According to PBEsol + Landauer transport, C interstitial at the asymmetric Σ17 (1 -5 5)/(-7 -1 1) grain boundary in bcc Mo (misorientation 61.9°) (site ranked 3 of 64 from the most stable by a learned potential, 0.71 solute atoms per nm²) (remark: the same calculation in r2SCAN missed its lab check on pure metals' clean boundaries) has a segregation-induced change in GB specific resistance of -0.019 fΩ m², a specific resistance of 0.880 fΩ m², an average reflection probability R for electrons incident from the (1 -5 5) grain of 51.0 %, an average reflection probability R for electrons incident from the (-7 -1 1) grain of 53.5 % and a ballistic Landauer conductance per unit area of 0.5938 ×10¹⁵ S/m².